Calculated properties

* 2H-SiC (P63mc), (10-10) surface, 13.3 Å film, hydrogen-capped: PBE calculated lowest direct band-gap energy E_dir 2.986 eV [measured: bulk SiC (3C, F-43m): smallest direct gap 6.0 eV (298 K)]
* orthorhombic W2TeMoO12 (Pmmm): PBEsol (remark: doubtful: the cell and its end members may not have kept one structure) ΔH_mix relative to W3MoO12 (P4/mmm) and Te3MoO12 (P4/mmm) -15.99 meV per atom
* hexagonal niobium monophosphide (P63/mmc), oxygen substitutional on phosphorus (O_P), doped with 5.56% oxygen: PBE DOS near E_F (about ±0.4 eV) 0.406 states/eV per atom
* low quartz (silicon(IV) oxide), (0001) surface, 9.1-Å-thick slab: RPBE+D3 E_vac − E_CBM 4.34 eV [measured: SiO2 (amorphous): electron affinity 0.9 eV (300 K, approximate)]
* orthorhombic ordered W0.5Mo0.5 (Cmme): PBEsol DOS near E_F (about ±0.2 eV) 0.547 states/eV per atom, avg. Fermi velocity v_F 7.403 10⁵ m/s
* orthorhombic TaMo2(100) slab (Fmmm), 7.9-Å-thick slab: PBEsol surface energy σ 3.63 J/m2
* monoclinic ordered ZnIn0.5Ga1.5O4 (Cm): PBEsol+D3(BJ) (remark: doubtful: it includes the strain energy of another functional's geometry) E_form -1.73 eV/atom
* AlB2 (P6/mmm), (11-20) surface, 6.0 Å film: rSCAN DOS near E_F (about ±0.2 eV) 0.211 states/eV per atom